| compound | symmetry | case | method | remark | substitutional energy [eV] |
|---|---|---|---|---|---|
| ordered In₀.₅Ga₀.₅Se | P6₃mc | Hg-on-Ga substitution, under -1.5% of biaxial strain in the (0001) plane, 1 in 8 | LDA | doubtful: it includes the strain energy of another functional's geometry | 0.99 |
| HfZrSe₃Te | Pm | Nb-on-Zr substitution, 1 in 4 | PBE | doubtful: it includes the strain energy of another functional's geometry | 2.09 |
| SiSSe | - | Bi-on-Se substitution in a sheet, 1 in 12 | LDA | doubtful | 2.18 |
| Zn₃InAlO₆ | R3m | Ga-on-Zn substitution (site 1 of 3), 1 in 12 | PBEsol | doubtful | -0.28 |
| FeB4 | Pnnm | Mn substituting for Fe, 1 in 8 | PBE | - | -0.58 |
| Ti₆C₅N | C2/m | S-on-C substitution (site 1 of 3), 1 in 15 | PBE | doubtful: it includes the strain energy of another functional's geometry | -0.05 |
| ordered GaSe₀.₂₅S₀.₇₅ | P1 | Zn-on-Ga substitution (site 2 of 4), 1 in 16 | PBE+rVV10L | doubtful: it includes the strain energy of another functional's geometry | 0.80 |
| AlCu | P6₃/mmc | Au-on-Cu substitution, 1 in 18 | PBEsol | - | -0.30 |